r²SCAN and HSE06 run on Ag3F4 [I-42d] finished: strongest infrared line wavenumber = 238 1/cm, IIR of the strongest band = 423 km/mol, total infrared intensity = 1198 km/mol, highest polar longitudinal optical phonon frequency = 380 1/cm
r²SCAN+U and HSE06 run on cobalt metaphosphate (CoP2O6) [#15] finished: strongest infrared line wavenumber = 996 1/cm, IIR of the strongest band = 1339 km/mol, total infrared intensity = 6555 km/mol, highest polar longitudinal optical phonon frequency = 1369 1/cm
r²SCAN+U and HSE06 run on CrVAsO6 [#102] finished: strongest infrared line wavenumber = 478 1/cm, IIR of the strongest band = 3451 km/mol, total infrared intensity = 11287 km/mol, highest polar longitudinal optical phonon frequency = 825 1/cm
r²SCAN run on beta-cadmium oxalate finished: strongest infrared line wavenumber = 1608 1/cm, IIR of the strongest band = 2507 km/mol, total infrared intensity = 3851 km/mol, highest polar longitudinal optical phonon frequency = 1741 1/cm
PBEsol+U run on AgRh2F12 [#2] finished: strongest infrared line wavenumber = 508 1/cm, IIR of the strongest band = 579 km/mol, total infrared intensity = 2747 km/mol, highest polar longitudinal optical phonon frequency = 712 1/cm
r²SCAN+rVV10 and r²SCAN run on C5H10ErNO8 [P21] finished: strongest infrared line wavenumber = 1611 1/cm, IIR of the strongest band = 2292 km/mol, total infrared intensity = 13048 km/mol, highest polar longitudinal optical phonon frequency = 3268 1/cm
r²SCAN run on SrCa4P8 [#12] finished: strongest infrared line wavenumber = 441 1/cm, IIR of the strongest band = 1232 km/mol, total infrared intensity = 6846 km/mol, highest polar longitudinal optical phonon frequency = 493 1/cm
r²SCAN run on La4O4Se3 [#38] finished: strongest infrared line wavenumber = 284 1/cm, IIR of the strongest band = 2432 km/mol, total infrared intensity = 8610 km/mol, highest polar longitudinal optical phonon frequency = 508 1/cm
r²SCAN+rVV10 and r²SCAN run on MgCd4Se5 [#160] finished: strongest infrared line wavenumber = 170 1/cm, IIR of the strongest band = 803 km/mol, total infrared intensity = 1854 km/mol, highest polar longitudinal optical phonon frequency = 318 1/cm
r²SCAN+U and HSE06 run on Rb2LiVCl6 [C2/m] finished: strongest infrared line wavenumber = 248 1/cm, IIR of the strongest band = 562 km/mol, total infrared intensity = 2168 km/mol, highest polar longitudinal optical phonon frequency = 359 1/cm
r²SCAN run on La2ScAlS6 [#14] finished: strongest infrared line wavenumber = 219 1/cm, IIR of the strongest band = 1317 km/mol, total infrared intensity = 7640 km/mol, highest polar longitudinal optical phonon frequency = 410 1/cm
r²SCAN run on Rb2CaH4 [I4/mmm] finished: strongest infrared line wavenumber = 474 1/cm, IIR of the strongest band = 3507 km/mol, total infrared intensity = 11024 km/mol, highest polar longitudinal optical phonon frequency = 1231 1/cm
r²SCAN+rVV10 and r²SCAN run on SrMg2As2 [#164] finished: strongest infrared line wavenumber = 252 1/cm, IIR of the strongest band = 894 km/mol, total infrared intensity = 1561 km/mol, highest polar longitudinal optical phonon frequency = 304 1/cm
r²SCAN+U and HSE06 run on CrMoO4 [I41md] finished: strongest infrared line wavenumber = 564 1/cm, IIR of the strongest band = 2050 km/mol, total infrared intensity = 7850 km/mol, highest polar longitudinal optical phonon frequency = 787 1/cm
r²SCAN+rVV10 and r²SCAN run on La2TeS2 [#164] finished: strongest infrared line wavenumber = 229 1/cm, IIR of the strongest band = 1422 km/mol, total infrared intensity = 2280 km/mol, highest polar longitudinal optical phonon frequency = 300 1/cm
r²SCAN+U and HSE06 run on NbVO4 [#35] finished: strongest infrared line wavenumber = 495 1/cm, IIR of the strongest band = 2099 km/mol, total infrared intensity = 9735 km/mol, highest polar longitudinal optical phonon frequency = 822 1/cm